DFT results

We ran rSCAN on Ba2RuTlO6 [Fm-3m] (remark: not the ground state) and found that its largest atomic spin magnetic moment is 2.029 μB.
When GaBNSb [P3m1] ((0001) biaxial strain, ε∥ = +3.6%, ε⊥ = 0) is calculated with r²SCAN, the electronic density of states near the Fermi level (within about 0.2 eV) is 0.131 states/eV per atom, the free-carrier plasma energy averaged over all directions is 2.649 eV, the ħω_p,ab is 2.987 eV, the unscreened plasma frequency along c is 1.792 eV, the directionally averaged resistivity–mean free path product is 40.77 10⁻¹⁶ Ω m² and the basal-plane ρλ is 32.40 10⁻¹⁶ Ω m².
When Ga3AlP2As2 [P3m1] is calculated with OFR2, the formation energy is -0.46 eV per atom.
When LaGdGa2Al6 [Amm2] is calculated with HSE06, the net magnetization is 0.72 μB/atom.
We ran PBEsol on Cu2HgO4 [I41/amd] (remark: without LO-TO splitting) and found that its top zone-centre optical mode is 633 cm^-1.
We ran HISS on anti-CdI2-type Ti2O [P-3m1] (-2% uniaxial strain along [1-100]) and found that its V/N is 11.7 Å3/atom.
We ran PBEsol on LaAu2Cu2 [I4/mmm] and found that its lowest zone-centre optic mode frequency (negative when imaginary) is 47.33 cm^-1.
We ran r2SCAN0 on InSbO3 [R3m] (at 1.5 GPa) and found that its computed minimum direct energy gap is 5.870 eV.